DFT results

| Crystal | Symmetry | System | Functional | Result |
|---|---|---|---|---|
| Cd3HgS2Se2 | No. 25 | As-on-Se substitution (As_Se) (next to 2 Cd and 2 Hg), 1 of 8 replaced | PET-MAD-S 1.6 (machine-learned potential) | substitution energy 1.47 eV |
| HfO2 | P42/nmc | (100) surface, 7.2 Å film | PBE | surface energy 0.98 J/m2 |
| Cu2Sb-type manganese aluminum germanide(100) surface | - | 9.6 Å slab | PET-OMat-S (machine-learned potential) | surface energy 1.34 J/m2 |
| MgPbI4 | P-3m1 | neutral I vacancy (next to 3 Pb), 24-atom cell, from the pure elements | PBE+D3(BJ) | formation energy 2.48 eV |